Computed values

[r²SCAN] Co-Ni-Pt compound Co3NiPt5 in #63, (151) facet: surface energy = 2.0 J/m²
[r²SCAN] Co-Ga compound Co5Ga6 in #71, (112) facet: WF = 4.5 eV
[r2SCAN+rVV10] cesium rubidium iodide CsRb2I2 in #164, (01-13) facet: surface energy = 0.1 J/m²
[r²SCAN] zirconium titanium carbide ZrTi2C in #8: E_form = -0.5 eV per atom
[GGA-PBEsol] titanium niobium telluride TiNb4Te8 in #194: average volume per atom = 25 A^3/atom
[r²SCAN] V-W-Fe compound VWFe6 in #187, (10-11) facet: surface energy = 2.6 J/m²
[r2SCAN+rVV10] bismuth manganese rhodium selenide BiMnRhSe4 in #12: E_form = -0.6 eV per atom
[r²SCAN] barium zinc zirconium sulfide Ba2ZnZrS5 in #2: E_form = -1.9 eV per atom
[r2SCAN+rVV10] Tl2Sb4S in #164: E_form = -0.2 eV per atom
[r2SCAN+U] Li5Mn7O16 in P2/m (remark: the magnetic order is undecided): largest site-resolved magnetic moment = 3.33 μB, spontaneous magnetization = 0.60 T, E(lowest non-FM order) − E(FM) = -7 meV per magnetic atom
[r²SCAN] lutetium scandium iron boride LuScFe8B2 in #191: E_form = -0.2 eV per atom
[r2SCAN+U] iron titanium oxide Fe3TiO6 in #33: average volume per atom = 11 A^3/atom